Simulation summary

- Li3PTeSe3 (Cm): DFT-LDA direction-averaged hole mass m$_{h}$ (harmonic mean) 0.845 m₀
- rhombohedral ordered Cd$_{0.75}$Hg$_{0.25}$Te (No. 160), under 2 GPa: r2SCAN meta-GGA lowest zone-centre optic mode frequency (negative when imaginary) 17.40 cm⁻¹
- LaPdAuAg (R3m): DFT (PBEsol) K$_{0}$ 87 GPa
- rhombohedral potassium scandium selenide KScSe$_{2}$ (No. 166): r2SCAN meta-GGA computed VBM–CBM gap 1.8 eV
- orthorhombic In$_{4}$As$_{3}$Bi (No. 38): DFT (PBEsol) lowest zone-centre optic mode frequency (negative when imaginary) 20.71 cm⁻¹
- HfNbCu (P4/nmm): HSE06 hybrid DFT formation energy -0.1 eV/atom
- orthorhombic Hg$_{4}$ZnSe$_{2}$Te$_{3}$ (No. 44), +3% shear deformation between [001] and [010]: r2SCAN+D3(BJ) computed VBM–CBM gap 0.0 eV
- rhombohedral InGa$_{4}$P$_{4}$Sb (No. 160), +6.75% shear deformation between [11$\bar{2}$0] and [1$\bar{1}$00]: DFT (PBEsol) (remark: without LO-TO splitting) maximum zone-center phonon frequency (no LO-TO splitting) 364 cm⁻¹
- orthorhombic Pt$_{5}$Ga intermetallic (No. 65): HSE12s lowest zone-centre optic mode frequency (negative when imaginary) 87.08 cm⁻¹
- ZrMo2O8 (Pmn21), +0.8% biaxial strain in the (001) plane: DFT-LDA computed direct gap E$_{g}$,dir 3.298 eV
- hexagonal titanium vanadium boride TiVB$_{4}$ (No. 191), 1:1 superlattice: DFT (PBEsol) (remark: doubtful: two programs disagree under PBEsol) room-temperature resistivity 7 μΩ-cm
- luzonite-type In$_{0.25}$Ga$_{0.75}$N, +1% [110] uniaxial strain: SevenNet-0 (machine-learned potential) strain energy per atom 0.775 meV atom⁻¹, σ (uniaxial, tension positive) 1.936 GPa
- tetragonal WRu$_{4}$Al$_{3}$ intermetallic (No. 139), -0.75% [100] uniaxial strain: HSE06 hybrid DFT (remark: without LO-TO splitting) maximum zone-center phonon frequency (no LO-TO splitting) 384 cm⁻¹
- orthorhombic TaAl intermetallic (No. 63): WC (remark: doubtful) average band velocity magnitude at E$_{F}$ 4.897 10⁵ m/s
- tetragonal beryllium zinc lead arsenide BeZnPb$_{2}$As$_{4}$ (No. 82): DFT-LDA computed VBM–CBM gap 0.0 eV
- tetragonal Ir$_{2}$InCd intermetallic (No. 123): HSE06 hybrid DFT Debye characteristic temperature from elastic data 295.7 K